Simulation summary

compound & space group & case & theory & remark & surface energy [J m-2] \\
\hline
Y₂Cu₂O₅ & Pnma & (100) surface & r2SCAN meta-GGA & - & 0.8 \\
Lu₂MgPtO₆ & P2₁/c & (11-2) surface & r2SCAN meta-GGA & - & 1.7 \\
K₂Sn₂W₃O₁₂ & I2₁3 & (100) surface & r2SCAN meta-GGA & perhaps lowered by a distortion & 1.0 \\
Ag2Hg2InV3O12 & Cc & (110) surface & r2SCAN meta-GGA & may be polar & 0.6 \\